Q: What does HSE06 give for Ca<sub>2</sub>HfS<sub>4</sub> in Pbam?
A: The calculated smallest direct band-gap energy E<sub>g</sub>,dir is 2.31 eV.

Task: estimate the r2SCAN+rVV10 result for a (111)-oriented surface of PbPo in Fm-3m.
Answer: γ<sub>surf</sub> 0.44 J/m2

Q: What does rev-vdW-DF2 give for Cs<sub>4</sub>SnSbF<sub>3</sub> in P3m1?
A: The formation energy is -1.98 eV per atom.

Task: estimate the r²SCAN result for LiGaSi<sub>2</sub>O<sub>6</sub> in C2/c.
Answer: formation energy -2.71 eV per atom